Calculated properties

compound & space group & functional & E_f [eV/atom] \\
\hline
Ba2SrPbTe4 & P2/m & SCAN & -1.59 \\